Computed values

r2SCANh gives ordered Mg₀.₅Cd₀.₅Se₀.₂₅Te₀.₇₅ in Amm2 a calculated energy band gap of 2.21 eV.
r2SCAN meta-GGA predicts that ZnCu₂Zr₅ in I4/mmm has a density of electronic states g(E) within roughly 0.2 eV on either side of the Fermi level of 0.910 states/eV per atom.
DFT (PBEsol) predicts that AgBi in P63/mmc has a ⟨v_F⟩ of 9.034 10⁵ m/s.
MACE-MPA-0 (machine-learned potential) predicts that ZnCu₂Re in P4/mmm has an arithmetic mean of the Voigt and Reuss shear moduli of 57.57 GPa, an aggregate Young's modulus Y (VRH) of 156.8 GPa, a stiffness matrix element C11 of 309.2 GPa, a stiffness matrix element C12 of 141.0 GPa, a stiffness matrix element C13 of 149.2 GPa and a stiffness matrix element C33 of 222.3 GPa.